Computed values

antiperovskite Sr3PbO (Pm-3m), +2% biaxial strain in the (110) plane by PBEsol+D3(BJ) -> total energy per atom referenced to zero strain 7.316 meV/atom, mean biaxial stress (tension positive) 2.225 GPa
monoclinic mercurous nitrite (P2_1/c), at 1.5 GPa by rVV10 -> V/N 15.8 Å3/atom
monoclinic BaAg2SiTeS2Se (Cm) by DFT (PBEsol) (remark: doubtful) -> relative permittivity εr (electronic contribution, averaged over directions) 8.014, polarization-averaged long-wavelength refractive index 2.831
cubic intermetallic MnPd2Pb (Fm-3m), on the lattice of MnPd2Sn by PBEsol+DMFT -> computed band gap 0.00 eV
tetragonal ScHfS (scandium hafnium sulfide) (P4/nmm) by PBEsol+SOC -> computed band gap 0.00 eV
tetragonal YIr2B2C (I4/mmm) by DFT (PBEsol) -> intrinsic resistivity at 300 K 13.8 uOhm cm
orthorhombic intermetallic Ta2Al3Sn (Fmmm) by optB88-vdW -> V/N 22.2 Å3/atom
rhombohedral InGa3P3Sb (R3m) by PET-OMAD-S (machine-learned potential) -> arithmetic mean of the Voigt and Reuss shear moduli 33.12 GPa, isotropic Young's modulus in the Voigt–Reuss–Hill (VRH) scheme 84.99 GPa, elastic stiffness c11 112.8 GPa, elastic stiffness c12 42.18 GPa, elastic stiffness c13 37.05 GPa, elastic stiffness c33 130.3 GPa
cubic dicobalt silicide (Fm-3m) by HSE06 hybrid DFT (remark: doubtful) -> magnetization M 0.43 μB/atom
monoclinic V4C3 (vanadium carbide) (C2/m) by PET-MAD-S 1.6 (machine-learned potential) -> V/N 9.8 Å3/atom
ZnCd5Se6 (P31m) by HSE06 hybrid DFT -> computed band gap 1.65 eV
tetragonal CsKS (cesium potassium sulfide) (P4/nmm) by PET-OMAD-S+D3(BJ) (machine-learned potential) -> min. optical phonon freq. at Γ (imag. as negative) 49.01 cm^-1